DFT results

At the HSE06 level, Ir on Mg's site in MgZnO2 (Pmc21) (an ordered alloy) shows a luminescence band width at 300 K for capture of an electron by the defect with charge +2 of 0.76 eV.

At the HSE06 level, Pd incorporated on the Ge sublattice (PdGe) in alpha-GeSe (Pnma, orthorhombic) shows a luminescence band width at 300 K for capture of an electron by the defect with charge 0 of 0.26 eV.

At the DD-RSH-CAM level, Mn at an interstitial site (Mn_{i}) in zinc blende BP (remark: a lower state may be missing; this method missed its lab check on levels) shows a luminescence band width at 300 K for capture of an electron by the defect with charge +2 of 0.22 eV.

At the HSE06 level, Fe incorporated on the Ge sublattice (FeGe) in rutile GeO2 (remark: this method missed its lab check on levels) shows a luminescence band width at 300 K for capture of an electron by the defect with charge +1 of 0.56 eV.